First-principles data

Calculations on interstitial zinc diffusion in diamond-cubic Si (charge state +2) with r²SCAN yield a 3D migration barrier of 0.36 eV.
With r²SCAN, we obtain for diffusion of the Ag_Cu-V_Cu complex in fcc Cu in Fm3̄m a 3D migration barrier of 0.81 eV, a highest TS energy among impurity hops of 0.62 eV, an activation energy for diffusion (Ea) of 1.82 eV, a vacancy formation energy (Evf) of 1.18 eV and a solute-vacancy binding energy (positive = attractive) of 0.16 eV. Experimentally, Cu (Fm-3m) has an activation energy of diffusion of 2 eV (for Ag, impurity diffusion).
With r2SCAN on a learned potential's paths, we obtain for vacancy-mediated oxygen self-diffusion in ZnIn₂SnO₆ in R3 (ion charge: -2, path: the easiest) an activation energy for migration of 1.05 eV.
With r2SCAN on a learned potential's paths, we obtain for vacancy-mediated barium self-diffusion in BaCuGa₂ in Cmcm (path: the easiest) an activation energy for migration of 0.24 eV.
Calculations on C migration by the interstitial mechanism in AlAs (zinc-blende, charge 0, unpaired electrons: 2) with HSE06 (remark: The search reached its limit of time before it had tried every likely hop, so a lower path is likelier than usual; If the spin changes on the way, to 0 unpaired electrons, the barrier in r2SCAN could be as low as 0.93 eV; If the spin changes on the way, to 0 unpaired electrons, the barrier in HSE06 could be as low as 0.80 eV) yield a 3D migration barrier of 1.57 eV.
Calculations on diffusion of the In_Zn-V_Zn complex in zinc-blende ZnTe in F4̄3m (charge state -1) with HSE06 yield a 3D migration barrier of 1.39 eV and a highest TS energy among impurity hops of 1.23 eV.
Calculations on Ag migration by the interstitial mechanism in BN (hexagonal, charge 0, unpaired electrons: 1) with r²SCAN (remark: this method missed its lab check) yield an E_mig (within the (0 0 1) plane) of 0.08 eV.
Calculations on Zr migration by the interstitial mechanism in ZnO in P63mc (wurtzite, charge +4) with HSE06 (remark: In r2SCAN another form that isn't compact lies up to 0.4 eV below the one that the barrier counts from) yield an E_mig within the (0 0 1) plane of 1.50 eV.
Calculations on P migration by the interstitial mechanism in SiGe in F-43m (ordered zinc-blende, charge +1) with r²SCAN yield a 3D migration barrier of 0.45 eV.
Calculations on Sc migration by the vacancy mechanism in YOF in R-3m (rhombohedral, on Y's site, paired with a vacancy of Y, charge -3) with HSE06 yield an E_mig within the (0 0 1) plane of 2.85 eV and a highest TS energy among impurity hops of 2.56 eV.
With r2SCAN on a learned potential's paths, we obtain for interstitial selenium diffusion in rock-salt DySe (path: the easiest) an activation energy for migration of 0.32 eV.
With RPA+ on HSE06's orbitals, we obtain for diffusion of the Se_P-V_P complex in zinc-blende InP (charge state 0) (remark: The program warned of gap_may_close; this method missed its lab check) a 3D migration barrier of 2.22 eV.
Calculations on interstitial silicon diffusion in zinc-blende ZnSe in F4̄3m (charge state +2) with r²SCAN yield a 3D migration barrier of 0.63 eV.
With CCSD(T) embedded in RPA+, we obtain for interstitial bromine diffusion in zinc-blende GaP (charge state +1) (remark: The region's orbitals weren't clearly set apart from the rest in both structures, so the two regions may not be alike; not checked against measurements) a 3D migration barrier of 1.08 eV.
With HSE06, we obtain for interstitial potassium diffusion in bixbyite Y₂O₃ (charge state +1) (remark: this method missed its lab check) a 3D migration barrier of 1.51 eV.
Calculations on vacancy-mediated gadolinium self-diffusion in pyrochlore Gd₂Ti₂O₇ (ion charge: 3, path: the easiest) with r2SCAN on a learned potential's paths yield an activation energy for migration of 2.81 eV.
Calculations on interstitial nickel diffusion in wurtzite AlN (charge state 0) with r²SCAN (remark: this method missed its lab check) yield an E_mig (within the (0 0 1) plane) of 0.94 eV.
With r²SCAN, we obtain for diffusion of the La_Ti-V_Ti complex in rutile TiO₂ in P4₂/mnm (charge state -5) (remark: The guest and the vacancy have formal charges of one sign, so they may repel, and be kept together only by the definition) a 3D migration barrier of 2.07 eV.
With r²SCAN, we obtain for Sb migration by the interstitial mechanism in GaAs in F-43m (zinc-blende, charge +1) a 3D migration barrier of 0.89 eV.
Calculations on interstitial bromine diffusion in bulk 2H-WS₂ in P6₃/mmc (charge state -1) with HSE06 (remark: r2SCAN's barrier changed by -0.40 eV from the smaller supercell to the larger, so it may not be converged in the cell's size) yield an E_mig within the (0 0 1) plane of 1.40 eV.
With HSE06, we obtain for Sc migration by the vacancy mechanism in In2O3 in Ia-3 (bixbyite, on In's site, paired with a vacancy of In, charge -3) a 3D migration barrier of 2.22 eV and a highest TS energy among impurity hops of 2.22 eV.
With r²SCAN, we obtain for interstitial oxygen diffusion in rock-salt TiC in Fm3̄m a 3D migration barrier of 4.33 eV.
With r²SCAN, we obtain for Mo migration by the interstitial mechanism in GaN in P63mc (wurtzite, charge +3, unpaired electrons: 3) (remark: If the spin changes on the way, to 1 unpaired electrons, the barrier in r2SCAN could be as low as 1.70 eV; If the spin changes on the way, to 1 unpaired electrons, the barrier in HSE06 could be as low as 1.93 eV) an E_mig within the (0 0 1) plane of 1.81 eV and an upper limit of the migration energy for three-dimensional diffusion of 2.12 eV.
Calculations on Mo migration by the interstitial mechanism in SiC (3C, charge 0) with RPA+ on HSE06's orbitals (remark: this method missed its lab check) yield a 3D migration barrier of 2.67 eV.